## potassium mercury neptunium sulfide K2HgNpS4 (P2/m, #10)
r²SCAN+rVV10 results
mean electron effective mass: 7.80 electron masses

## zinc sulfide ZnS (P63mc, #186)
DFT (r2SCAN) results
mean electron effective mass: 0.20 electron masses
experiment: ZnS (phase not stated): electron mass = 0.28 m_e (300 K)

## CsErVBr6 (P312)
r²SCAN+U+rVV10 results
mean electron effective mass: 8.00 electron masses

## Rb3Sm2YTe6 (C2/m)
r²SCAN+rVV10 results
mean electron effective mass: 0.50 electron masses

## rubidium molybdenum fluoride Rb3MoF7 (Cm, #8)
r²SCAN+U results
mean electron effective mass: 9.30 electron masses

## NpCm2N4 (Pbam, #55)
DFT (r2SCAN) results
mean electron effective mass: 0.86 electron masses

## NiB2S4O16 (C2/c)
r²SCAN+U results
mean electron effective mass: 8.10 electron masses

## AlCrF6 (Fm-3m)
r²SCAN+U results
mean electron effective mass: 2.50 electron masses

## Na2CuP4O12 (C2/c, #15)
DFT (r2SCAN) results
mean electron effective mass: 31.00 electron masses

## C13H11ClF2N2O3 (P-1)
r²SCAN+rVV10 results
mean electron effective mass: 3.00 electron masses

## manganese indium chromium sulfide MnInCrS4 (Imma, #74)
DFT (r2SCAN) results
mean electron effective mass: 1.00 electron masses

## rubidium cobalt sulfide RbCo5S8 (C2/m, #12)
DFT (r2SCAN) results
mean electron effective mass: 2.00 electron masses